Computed values

BaAgO2 in P42/mmc, no spin / r2SCAN / density: 6.58 g/cm^3 / cohesive energy (E_coh): 4.22 eV per atom / Fermi-level density of states: 0.096 per eV per atom
KHg(CO₃)F in P-6, no. 174 / r2SCAN / density: 4.94 g/cm^3 / energy relative to competing phases: -35 meV atom⁻¹ / cohesive energy (E_coh): 4.22 eV per atom
PbThSe in I4/mmm / r2SCAN / density: 10.38 g/cm^3 / energy relative to competing phases: -26 meV atom⁻¹ / cohesive energy (E_coh): 5.03 eV per atom / Fermi-level density of states: 0.32 per eV per atom
Rb3Ag3P2 in R-3m / r2SCAN / density: 4.64 g/cm^3 / energy relative to competing phases: -51 meV atom⁻¹ / cohesive energy (E_coh): 2.60 eV per atom
Na₃₂PdO₁₅ in P4/mmm, no. 123 / r2SCAN / density: 2.58 g/cm^3 / energy relative to competing phases: 47 meV atom⁻¹ / cohesive energy (E_coh): 2.92 eV per atom
ThBeGe in P6₃/mmc, no. 194 / r²SCAN+rVV10 / density: 8.95 g/cm^3 / energy relative to competing phases: -98 meV atom⁻¹ / cohesive energy (E_coh): 5.49 eV per atom / Fermi-level density of states: 0.18 per eV per atom
Sr₄SiI₄ in C2/m, no. 12, non-spin-polarized / r²SCAN+rVV10 / density: 4.08 g/cm^3 / cohesive energy (E_coh): 3.56 eV per atom
CaSn2Bi in P4/mmm / PBE / density: 7.01 g/cm^3 / energy relative to competing phases: 25 meV atom⁻¹ / cohesive energy (E_coh): 3.07 eV per atom / Fermi-level density of states: 0.65 per eV per atom
ScNi₂Zn in Fm-3m, no. 225 / r2SCAN / density: 7.08 g/cm^3 / energy relative to competing phases: 44 meV atom⁻¹ / cohesive energy (E_coh): 4.10 eV per atom / Fermi-level density of states: 0.69 per eV per atom
SnS in P63mc / r²SCAN+rVV10 / density: 4.77 g/cm^3 / energy relative to competing phases: 101 meV atom⁻¹ / cohesive energy (E_coh): 3.69 eV per atom; vs measured: SnS (Pnma): cohesive energy = 682 kJ/mol (heats of formation); SnS (orthorhombic, Pnma): density = 5.22 g/cm³ (298 K)
Rb₂NaLu₃F₁₂ in P2₁/m, no. 11 / r2SCAN / density: 4.89 g/cm^3 / energy relative to competing phases: 99 meV atom⁻¹ / cohesive energy (E_coh): 5.31 eV per atom
Li₂Ca in Fd-3m, no. 227 / r2SCAN / density: 1.05 g/cm^3 / energy relative to competing phases: -18 meV atom⁻¹ / cohesive energy (E_coh): 1.77 eV per atom / Fermi-level density of states: 0.72 per eV per atom